First-principles data

Crystal; System; Theory; Remark; ET,vert(0→-1) − EV(Si0.5Ge0.5) [eV]; E_relax after vertical transition (0 → -1) [eV]; ET,vert(-1→0) − EV(Si0.5Ge0.5) [eV]; E_relax after vertical transition (-1 → 0) [eV]; Mass-weighted atomic displacement on charge capture or emission, ΔQ (0/-1) [amu^½ Å]
V_Si near the fully strained Si0.5Ge0.5/Si(001) heterointerface; 7.7 Å deep in Si0.5Ge0.5 from interface 1, site coordinated by 2 Ge and 2 Si; HSE06; "one site in one model; this method missed its lab check"; 0.54; 0.14; 0.25; 0.14; 2.8